{"formula": "KZrTe2", "case": "(11-20) film, about 8 Å thick (on the ordered crystal's own axes), with Na for the outermost K", "xc": "DFT (PBEsol)", "work function [eV]": 4.01}
{"formula": "tetragonal MnAu3", "sg": "I4/mmm, tetragonal", "case": "(100) surface, 6.0 Å thick layer", "xc": "r2SCAN meta-GGA", "surface energy σ [J/m^2]": 1.21}